DFT results

Compound; Case; Method; Remark; q_C (IAO, ground state) [e]
SiO₂/4H-SiC(11-20) interface; "C atom (bonded to 1 O at 1.47 Å and 3 Si at 1.88 to 1.93 Å; 0.6 Å into the 4H-SiC from the interface) in a stack"; HSE06; one small model of the interface; -0.60
Al₂O₃/4H-SiC(0001) interface; "C atom (bonded to 3 Si at 1.86 to 1.88 Å and 1 Al at 2.12 Å; 2.9 Å from the defect's centre; 0.8 Å into the 4H-SiC from the interface at the C face (000-1) of 4H-SiC) at a C dangling bond (backed by three Si) (charge -1; 0.9 Å into the 4H-SiC from the interface at the C face (000-1) of 4H-SiC) in a stack"; HSE06; one small model of the interface; -1.08